First-principles data

Q: What does RPBE ΔSCF on r2SCAN+rVV10 geometries give for an F atom (bonded to Ru of the surface; one of 2 alike) of reacted SF6 (split into F3S (with no bond to the surface) and 3 × F (on Ru)) on Ru(0001), with a quarter layer of O in hcp hollows (2×2) (coverage 0.99 per nm²) (remark: its lab check passed, but had no case like this; other products may be lower)?
A: The F 1s XPS peak position on a Fermi-referenced binding-energy scale calibrated with one measured line is 683.01 eV.

Task: estimate the HSE06 ΔSCF on r2SCAN+rVV10 geometries result for an F atom (bonded to Si, and to Al of the surface; F-Si 1.81 Å, F-surface Al 1.76 Å; one of 2 alike) of intact adsorbed SiF4 on amorphous Al2O3 with 7.2 F per nm² (coverage 0.90 per nm²) (remark: its lab check passed, but had no case like this; one small patch, and a learned potential made the glass; the surface is metastable, as it has a lower form; at best metastable, as a reacted form is lower; a bond of the surface opens).
Answer: F 1s BE (vs. E$_{vac}$ of the adsorbate-free surface, one-point calibration to experiment) 694.07 eV

Task: estimate the r2SCAN ΔSCF on r2SCAN+rVV10 geometries result for an F atom (bonded to Mo, and to Hf of the surface; one of 3 alike) of intact adsorbed MoF6 on hydroxylated monoclinic HfO2(-111), with 2.3 terminal OH and 2.3 bridging OH per nm² (coverage 0.76 per nm²) (remark: its lab check passed, but had no case like this; partly dissociated, with a bond stretched by over 18%).
Answer: F 1s BE (vs. E$_{vac}$ of the adsorbate-free surface, one-point calibration to experiment) 690.00 eV

Q: What does RPBE ΔSCF on r2SCAN+rVV10 geometries give for an F atom (bonded to Mo, and to 2 Mo of the surface; one of 2 alike) of intact adsorbed MoF6 on 0.5 ML O(3-fold hollow)/Mo(110)-(2×1) (θ = 0.89 nm⁻²) (remark: its lab check passed, but had no case like this; partly dissociated, with a bond stretched by over 18%; at best metastable, as a reacted form is lower; a bond of the surface opens)?
A: The F 1s XPS peak position on a Fermi-referenced binding-energy scale calibrated with one measured line is 684.58 eV.

Task: estimate the HSE06 ΔSCF on r2SCAN+rVV10 geometries result for an F atom (in C2F3O2; bonded to C; one of 3 alike) of the adsorbed product of the step OH* + CF3COOH → O2CCF3* + H2O on SiO$_2$ (amorphous, 4.1 surface OH per nm²) (θ = 0.69 nm⁻²) (remark: its lab check passed, but had no case like this; one small patch, and a learned potential made the glass; the surface is metastable, as it has a lower form; the product may have lower forms).
Answer: F 1s BE (vs. E$_{vac}$ of the adsorbate-free surface, one-point calibration to experiment) 694.07 eV